First-principles data

We ran optB88-vdW//rev-vdW-DF2 on the reaction CHCHC(CC)CHCHCC* + O* → CCHC(CC)CHCHCC* + OH* on Ru(0001) (remark: not checked against measurements) and found that its reaction energy (each species adsorbed separately) is 0.40 eV. We ran r2SCAN+rVV10//rev-vdW-DF2 on the elementary step CH3O* + * → CH3* + O* on Mo(321) (remark: not checked against measurements) and found that its reaction energy (each species adsorbed separately) is -1.53 eV. When the elementary step CH3CCH* + * → CH2CCH* + H* on Rh(211) is calculated with RPBE//rev-vdW-DF2 (remark: not checked against measurements), the reaction energy (each species adsorbed separately) is 0.10 eV. We ran rev-vdW-DF2 on the reaction Ti(N(CH3)2)2Cl* → Ti(N(CH3)2)Cl* + N(CH3)2* on Si-terminated C54-TiSi2(111) (remark: this method puts whole depositions too far uphill) and found that its reaction energy (each species adsorbed separately) is -0.23 eV. We ran rev-vdW-DF2//r2SCAN+rVV10 on the reaction O-SiH2(NEt2)* + O → O-SiH(NEt2)* + OH (hydrogen abstraction by a radical; following O-H* + SiH2(NEt2)2 → O-SiH2(NEt2)* + HNEt2; the grafted Si is bonded to one O of the surface) on α-cristobalite SiO2(101) with 4.9 Q3 silanols (single Si-OH) per nm² (1.63 nm² simulation cell) (remark: not checked against measurements; the path was followed in a higher electronic state) and found that its reaction energy (from the separated reactants to the adsorbed products, before desorption) is -6.64 eV and its desorption energy of the gaseous product is 6.01 eV. We ran HSE06-D3(BJ)//r2SCAN+rVV10 on the reaction SiH2Cl* + H* → SiH2* + HCl(g) (elimination from an adsorbed fragment; the group's Cl leaves with the other site's H) at two bonded surface atoms (Ge-SiH2Cl and Ge-H) on otherwise H-terminated Si(110) (1.25 nm² simulation cell) (remark: not checked against measurements) and found that its reaction energy (to the separated products, at the best site found) is 2.44 eV. We ran HSE06-D3(BJ)//r2SCAN+rVV10 on the reaction H* + H* → H2(g) (recombinative desorption) at facing atoms of two dimer rows (Si-H and Si-H) on (001)-(2×1) surface of Si, clean away from the reaction site (2.36 nm² simulation cell) (remark: not checked against measurements; a bare dimer is flat rather than buckled in some state; a state with two lone dangling bonds may have a lower, spin-polarized form) and found that its reaction energy (to the separated products) is 1.79 eV. When the reaction MoCl5 → MoCl4* + Cl* at a full inhibitor layer of iodoethane (bound by EtI → C2H4* + I* + ½ H2; 2.7 per nm²), less one molecule per cell, on bare W(110) slab (1.48 nm² periodic slab model) is calculated with rev-vdW-DF2//r2SCAN+rVV10 (remark: not checked against measurements; its electronic state is in doubt; the inhibitors move aside, over an unknown barrier; the reference layer relaxed to a lower form), the reaction energy (from the separated reactants to the adsorbed products) is -5.33 eV.